compound	space group	functional	result
Sr₁₂Zn₅In	Immm, no. 71	r²SCAN	average Sr Bader charge 1.00 e; average Zn Bader charge -1.85 e; average In Bader charge -2.76 e
NaMo₂(PO₄)₃	C2, no. 5	r2SCAN+U	average Na Bader charge 0.91 e; average Mo Bader charge 2.55 e; average P Bader charge 3.91 e; average O Bader charge -1.48 e
SrSnO₃	Imma, no. 74	r²SCAN	average Sr Bader charge 1.63 e; average Sn Bader charge 2.59 e; average O Bader charge -1.41 e
Cs₃CdIn₃Br₈	R3̄m, no. 166	r2SCAN+rVV10	average Cs Bader charge 0.84 e; average Cd Bader charge 1.10 e; average In Bader charge 0.72 e; average Br Bader charge -0.72 e
Tl₂AgGeBr₅	Cmc2₁, no. 36	r2SCAN+rVV10	average Tl Bader charge 0.69 e; average Ag Bader charge 0.46 e; average Ge Bader charge 1.00 e; average Br Bader charge -0.57 e
Li₂PdH₂	I4/mmm, no. 139	r²SCAN	average Li Bader charge 0.87 e; average Pd Bader charge -0.65 e; average H Bader charge -0.55 e
CsYbSe₂	P6₃/mmc, no. 194	r2SCAN+rVV10	average Cs Bader charge 0.77 e; average Yb Bader charge 1.78 e; average Se Bader charge -1.27 e
KPuN2	R-3m	r²SCAN	average K Bader charge 0.78 e; average Pu Bader charge 2.10 e; average N Bader charge -1.44 e
C₄H₆CuO₆	P2₁/c, no. 14	r2SCAN+rVV10	average Cu Bader charge 1.28 e; average H Bader charge 0.28 e; average C Bader charge 1.08 e; average O Bader charge -1.22 e
CdSnF6	R-3	r²SCAN	average Cd Bader charge 1.58 e; average Sn Bader charge 2.86 e; average F Bader charge -0.74 e
NdNiSi2	Cmcm	r²SCAN	average Nd Bader charge 1.51 e; average Ni Bader charge -0.83 e; average Si Bader charge -0.34 e
WNi₄Pt₄	I4/mmm, no. 139	r²SCAN	average W Bader charge 1.33 e; average Ni Bader charge 0.20 e; average Pt Bader charge -0.53 e